1. amorphous Si3N4 with 4.3 NH2 and 4.3 NH per nm², reaction [C2H3O2]* + MoCl5 → Cl* + [C2H3O2]MoCl4 at a full inhibitor layer of acetic acid (bound by AcOH + NH2* → C2H3O2* + NH3; 4.3 per nm²), less one molecule per cell,, 1.16 nm² cell: r²SCAN+rVV10 (remark: not checked against measurements; its edge-sharing tetrahedra may be unusually reactive; its electronic state is in doubt; one patch of a glass that a learned potential made; the slab has a lower form) ΔE, separated reactants → adsorbed products -0.28 eV
2. the reaction SiCl3CH2CHCH2* → SiCl2CH2CHCH2* + Cl* on Ni/Si-terminated NiSi(111): optB88-vdW//rev-vdW-DF2 (remark: not checked against measurements) ΔrE for separately adsorbed species -1.12 eV